Calculated properties

r²SCAN+rVV10 run on CuN2P (I-42d), (213) surface plane (remark: may be polar) finished: surface formation energy = 1.89 J/m²
r²SCAN run on cubic pyrochlore Ge2O7Y2, (111) surface plane (remark: may be polar) finished: surface formation energy = 1.76 J/m²
r²SCAN run on BeO2Zn (Pna21), (210) surface plane finished: surface formation energy = 1.28 J/m²
r²SCAN run on LaN2 (C2/c), (20-1) surface finished: surface formation energy = 1.06 J/m²
r²SCAN+rVV10 run on Ga2Se2Te (Cc), (13-3) surface plane finished: surface formation energy = 0.52 J/m²
r²SCAN run on HfN2Sc (I41/amd), (001) surface plane finished: surface formation energy = 1.59 J/m²
r²SCAN run on Ba2O3Zn (C2/c), (010) surface plane finished: surface formation energy = 0.63 J/m²
r²SCAN run on InNbO3 (Fd-3m), (210) surface finished: surface formation energy = 0.58 J/m²
r²SCAN+U+rVV10 run on Fe3O24P6SbSr2 (R3), (2-1-16) surface plane (remark: perhaps lowered by a distortion) finished: surface formation energy = 1.10 J/m²
r²SCAN run on MgSc2Te4 (Fd-3m), (111) surface finished: surface formation energy = 0.53 J/m²
r²SCAN+rVV10 run on AgGaMgTe3 (Cm), (111) surface plane finished: surface formation energy = 0.45 J/m²
r²SCAN run on Cl6Cs2LiTb (Fm-3m), (111) surface plane (remark: may be polar) finished: surface formation energy = 0.44 J/m²
r²SCAN+rVV10 run on InS3Sc (R3m), (10-14) surface plane finished: surface formation energy = 0.77 J/m²
r²SCAN run on CN4Ti5 (C2/m), (101) surface plane finished: surface formation energy = 1.59 J/m²
r²SCAN run on Ho5S5Si (C2/m), (001) surface plane finished: surface formation energy = 0.88 J/m²
r²SCAN+rVV10 run on OsTa8 (I4/mmm), (211) surface plane finished: surface formation energy = 3.35 J/m²
r²SCAN+rVV10 run on Ni2PrSn2 (I4/mmm), (116) surface plane, non-spin-polarized finished: surface formation energy = 1.25 J/m²
r²SCAN+rVV10 run on Cd4Pt2Sr (P42/mnm), (211) surface plane finished: surface formation energy = 1.06 J/m²
r²SCAN+rVV10 run on Be2CdSe3 (Fdd2), (010) surface plane finished: surface formation energy = 0.55 J/m²
r²SCAN+rVV10 run on HfTaFe4 (P-3m1), (0001) surface finished: surface formation energy = 3.01 J/m²
r²SCAN+rVV10 run on pyrochlore Hf2O7Y2, (110) surface plane finished: surface formation energy = 1.47 J/m²
r²SCAN+U run on Ca2O8Ti3 (C2/m), (22-1) surface plane finished: surface formation energy = 1.04 J/m²
r²SCAN+rVV10 run on Al2PbTe (I-42d), (102) surface plane finished: surface formation energy = 0.59 J/m²
r²SCAN run on AsCuLuO (P4/nmm), (102) surface plane finished: surface formation energy = 0.85 J/m²
r²SCAN run on BaTe3 (P-421m), (210) surface plane finished: surface formation energy = 0.34 J/m²
r²SCAN run on Ag6Fe2Pb3S12Zn (I-4), (105) surface plane finished: surface formation energy = 0.36 J/m²
r²SCAN run on Li2Ca2Cu15 (R-3m), (10-14) surface finished: surface formation energy = 1.40 J/m²
r²SCAN run on Ho5S7 (C2/m), (31-1) surface plane finished: surface formation energy = 0.70 J/m²
r²SCAN run on AgLuTe2 (P3m1), (0001) surface plane (remark: may be polar) finished: surface formation energy = 0.34 J/m²
r²SCAN run on RuSiU (Pnma), (010) surface plane finished: surface formation energy = 1.63 J/m²
r²SCAN run on Cu3La2Pd4 (Cmce), (010) surface plane finished: surface formation energy = 1.24 J/m²
PBEsol run on Heusler AlNi2Sc, (110) surface plane, non-spin-polarized finished: surface formation energy = 1.68 J/m²